{"compound": "BaVO3", "space_group": "P63/mmc", "method": "r²SCAN", "shear modulus G [GPa]": 86, "Young's modulus E [GPa]": 216}
{"compound": "ZrFeAl4", "space_group": "Cmcm", "method": "r²SCAN", "incompressibility [GPa]": 112}
{"compound": "La2Te3", "space_group": "Pnma, no. 62", "system": "no spin", "method": "r2SCAN+rVV10", "volume per atom [A^3/atom]": 34.2}
{"compound": "FeGe10Mg10Mn9O40", "space_group": "R-3m, no. 166", "method": "r2SCAN+U", "theoretical energy band gap [eV]": 1.86}
{"compound": "ThScAu2InSn", "space_group": "I-4", "method": "HSE", "theoretical Eg^dir [eV]": 0.24}
{"compound": "ErFe4Si2", "space_group": "Pnnm, no. 58", "method": "r²SCAN", "shear modulus G [GPa]": 77, "Young's modulus E [GPa]": 195}
{"compound": "CrNb8O7Ti", "space_group": "P4/mmm, no. 123", "method": "GGA-PBEsol", "formation energy from the elements [eV/atom]": -1.72}
{"compound": "Lu6Co19Ru4", "space_group": "F-43m", "method": "r²SCAN", "formation energy from the elements [eV/atom]": -0.16}